DFT results

## initially adsorbate-free CoSi₂(111) with an outermost Si-Co-Si trilayer, bearing 12.8 adsorbed S atoms per nm², 1.10 nm² cell
r2SCAN+rVV10 results
remark: a rebuilt layer, which a real surface needn't reach; from a provisional projection
avg. ICOHP (Si–Co back bonds, intact), before modification, surface Si binding 1 added S: -2.43 eV
average Si-Co back-bond ICOHP after surface modification (unbroken bonds, surface Si with 1 added S): -2.06 eV